Crystal, Symmetry, Case, Theory, Remark, Magnetic moment [μ_B/atom], lab value
MoV3Se8, No. 12, -2.4% biaxial strain in the (001) plane, r2SCAN meta-GGA, -, 0.35, -
MnNbSi2, No. 4, -, r2SCAN meta-GGA, -, 0.53, -
rhombohedral BiFeO3, R3c, -1.5% biaxial strain in the (0001) plane, RPBE, not the ground state, 0.76, "BiFeO3 (perovskite): saturation moment per atom = 0.01 μB (in a saturating field, 5 K, weak ferromagnetism of canted antiferromagnet, epitaxial film, SQUID magnetometry)"
CoFe, No. 187, -, GGA-PBE, not the ground state, 2.04, "CoFe (CsCl type (B2), Pm-3m): saturation moment per atom = 2.35 μB (atomically ordered)"